Calculated properties

When the transition state of the gas-phase ligand exchange V(N(CH3)2)4 + AlH3 → VH(N(CH3)2)3 + AlH2(N(CH3)2) (spin doublet, elementary step 1 of 2) is calculated with ωB97X-D3(BJ), the separation of the aluminum and nitrogen atoms between which the reaction forms a bond is 3.55 Å and the Mayer bond order of the Al–N bond formed in the reaction is 0.04. When the product complex of the gas-phase ligand exchange Mo(N(CH3)2)4 + Al(CH3)3 → Mo(N(CH3)2)3(CH3) + Al(N(CH3)2)(CH3)2 (2S+1 = 1) is calculated with ωB97X-V (remark: spin-contaminated), the separation of the aluminum and nitrogen atoms between which the reaction forms a bond is 1.92 Å and the Mayer bond order of the Al–N bond formed in the reaction is 0.64.